Calculated properties

CrFeB8 (C2/m) by LDA → V/N 7.1 Å³/atom